[DFT-PBE] FePtPdNi (Cmmm, #65), (001) biaxial strain, ε_∥ = +1.5%, ε_⊥ = 0: density of states within about 0.2 eV of the Fermi level = 1.027 states/eV per atom, spin polarisation near the Fermi level = -52.12 %, largest spin moment on one atom = 3.068 μB, energy relative to the unstrained cell = 7.749 meV/atom, mean in-plane stress, positive in tension = 6.060 GPa
[DFT (LDA)] MoCo2B4 (Immm, #71), -3% strain applied along the [001] axis: density of states within about 0.2 eV of the Fermi level = 0.267 states/eV per atom, energy relative to the unstrained cell = 13.60 meV/atom, uniaxial stress, positive in tension = -18.87 GPa
[DFT-PBE] SnGe (F-43m) (remark: doubtful): density of states within about 0.2 eV of the Fermi level = 0.054 states/eV per atom
[DFT (r2SCAN)] TaNb2N3 (Immm, #71): density of states within about 0.2 eV of the Fermi level = 0.446 states/eV per atom
[DFT (r2SCAN)] VWCN (Pmn21, #31): density of states within about 0.2 eV of the Fermi level = 0.118 states/eV per atom
[DFT-PBEsol] Nb2Si3C5 (R3m): density of states within about 0.2 eV of the Fermi level = 0.245 states/eV per atom
[rev-vdW-DF2] TiZrS4 (P-6m2, #187), with the lattice vectors of TiMoS4 (remark: doubtful): density of states within about 0.2 eV of the Fermi level = 0.189 states/eV per atom
[DFT-PBEsol] AuGaAl (F-43m, #216), +4.5% (001) biaxial strain: density of states within about 0.2 eV of the Fermi level = 0.322 states/eV per atom, mean Fermi velocity = 10.18 10⁵ m/s, energy relative to the unstrained cell = 22.00 meV/atom, mean in-plane stress, positive in tension = 4.184 GPa
[DFT-PBEsol] CsCl-type AuMg: density of states within about 0.2 eV of the Fermi level = 0.281 states/eV per atom, shear modulus (Hill average) = 32.55 GPa, Young's modulus (Hill average) = 87.53 GPa, elastic constant C11 = 111.3 GPa, elastic constant C12 = 84.96 GPa, elastic constant C44 = 58.72 GPa
[DFT-PBEsol] BaGd (Pm-3m) (remark: doubtful): density of states within about 0.2 eV of the Fermi level = 2.712 states/eV per atom, spin polarisation near the Fermi level = -36.63 %
[DFT-PBE] Rh (Fm-3m, #225): density of states within about 0.2 eV of the Fermi level = 1.400 states/eV per atom, mean Fermi velocity = 5.798 10⁵ m/s, shear modulus (Hill average) = 151.2 GPa, Young's modulus (Hill average) = 378.4 GPa, elastic constant C11 = 406.8 GPa, elastic constant C12 = 177.4 GPa [experiment: shear modulus 147.1 GPa (fcc), Young's modulus 386 GPa (293 K, 99% purity), C11 413 GPa (fcc, 300 K), C12 194 GPa (fcc, 300 K)]
[DFT-PBE] HfNb3Al2C2 (P3m1, #156): density of states within about 0.2 eV of the Fermi level = 0.380 states/eV per atom
[DFT-PBE] TiMoSi2 (Pmm2), +1.5% biaxial strain in the (001) plane: density of states within about 0.2 eV of the Fermi level = 0.462 states/eV per atom, mean Fermi velocity = 5.285 10⁵ m/s
[DFT (LDA)] MgAg2In (Fm-3m, #225), -1.5% strain applied along the [111] axis (remark: doubtful: the k-mesh, or the interpolation on it, may be too coarse): density of states within about 0.2 eV of the Fermi level = 0.216 states/eV per atom, mean Fermi velocity = 13.82 10⁵ m/s
[DFT (r2SCAN)] RhPtAl2 (P4/mmm, #123): density of states within about 0.2 eV of the Fermi level = 0.395 states/eV per atom, mean Fermi velocity = 6.297 10⁵ m/s
[DFT-PBEsol] TaNb2VN4 (R3m, #160), pressurized to 3 GPa: density of states within about 0.2 eV of the Fermi level = 0.594 states/eV per atom
[DFT (r2SCAN)] Ni3Si (Pm-3m, #221) (remark: doubtful): density of states within about 0.2 eV of the Fermi level = 0.468 states/eV per atom
[rev-vdW-DF2] Ti2Si (R-3m, #166): density of states within about 0.2 eV of the Fermi level = 0.538 states/eV per atom, shear modulus (Hill average) = 33.85 GPa, Young's modulus (Hill average) = 91.54 GPa, elastic constant C11 = 117.8 GPa, elastic constant C12 = 91.94 GPa, elastic constant C13 = 90.01 GPa
[DFT (LDA)] NbSe2, nanosheet, both in-plane lattice constants changed by +0.5%: density of states within about 0.2 eV of the Fermi level = 0.953 states/eV per atom, energy relative to the unstrained cell = 0.716 meV/atom, mean in-plane stress, positive in tension = 0.647 N/m
[DFT (r2SCAN)] InBC (P63/mmc): density of states within about 0.2 eV of the Fermi level = 0.234 states/eV per atom
[DFT-PBE] KNaVF6 (F-43m, #216): density of states within about 0.2 eV of the Fermi level = 0.821 states/eV per atom, spin polarisation near the Fermi level = 100 %, largest spin moment on one atom = 0.961 μB
[DFT-PBE] SnSi3 (C2, #5), with the lattice vectors of GeSi3: density of states within about 0.2 eV of the Fermi level = 0.209 states/eV per atom
[DFT (LDA)] Ni (Fm-3m, #225): density of states within about 0.2 eV of the Fermi level = 1.615 states/eV per atom, mean Fermi velocity = 2.929 10⁵ m/s, spin polarisation near the Fermi level = -78.42 %, shear modulus (Hill average) = 114.0 GPa, Young's modulus (Hill average) = 298.6 GPa, elastic constant C11 = 352.6 GPa [experiment: shear modulus 75 GPa (fcc), Young's modulus 199.5 GPa (293 K, unmagnetised, soft), C11 247 GPa (fcc)]
[r²SCAN+rVV10] LaMnPS (P4/nmm): density of states within about 0.2 eV of the Fermi level = 0.346 states/eV per atom, spin polarisation near the Fermi level = -1.63 %, largest spin moment on one atom = 1.952 μB
[optB88-vdW] RuNi3Ge2Si2 (Pm, #6): density of states within about 0.2 eV of the Fermi level = 0.248 states/eV per atom
[PW91] In2O2Te (I4/mmm), on the lattice of Bi2O2Te: density of states within about 0.2 eV of the Fermi level = 0.411 states/eV per atom
[DFT-PBEsol] HfIn3N4 (Pm-3m, #221): density of states within about 0.2 eV of the Fermi level = 0.266 states/eV per atom
[DFT (r2SCAN)] zinc blende NbN (F-43m, #216): density of states within about 0.2 eV of the Fermi level = 0.669 states/eV per atom, mean Fermi velocity = 3.863 10⁵ m/s
[DFT-PBE] Pb2HfNbO6 (P4/mmm, #123), [110], [001] shear strain component = +2.25%: density of states within about 0.2 eV of the Fermi level = 0.356 states/eV per atom, energy relative to the unstrained cell = -0.737 meV/atom, shear stress = 0.336 GPa
[DFT (r2SCAN)] Sr2ScReO6 (Fm-3m, #225): density of states within about 0.2 eV of the Fermi level = 0.283 states/eV per atom
[DFT (LDA)] PbCdSe2 (P-6m2, #187) (remark: doubtful): density of states within about 0.2 eV of the Fermi level = 0.049 states/eV per atom
[DFT (LDA)] Cu2As (P4/nmm, #129): density of states within about 0.2 eV of the Fermi level = 0.330 states/eV per atom